First-principles data

r2SCAN meta-GGA predicts that Ti incorporated on the Ta sublattice (Ti_Ta) (12-fold site) in Ta3B2 (P4/mbm) (substitution level 1/18) has a substitution energy of -0.1 eV.
PBEsol+SOC gives the (10-10) face of UHg2 (P6/mmm) (slab thickness = 8.8 Å) a workfunction of 4.5 eV.